DFT results

## TaCuAl (Imma)
r2SCAN results
density: 10.50 g/cm³
mean distance to the nearest neighbour: 2.601 Å
lattice constant a: 4.914 Å
lattice constant b: 5.048 Å
lattice constant c: 6.925 Å
mean distance from the Ta site to its 16 nearest neighbours: 2.936 Å